First-principles data

molybdenite (molybdenum(IV) sulfide) (P63/mmc), complex of a nitrogen-for-sulfur substitution and a phosphorus-for-sulfur substitution (N_{S}–P_{S}), 2H polytype, at the measured lattice, charge 0, C3v symmetry by RPBE (remark: the structure may be metastable in r2SCAN) => ⟨d(N–Mo)⟩ over 3 Mo neighbors of the defect N 2.008 Å, phosphorus–nitrogen bond distance in the defect center 2.055 Å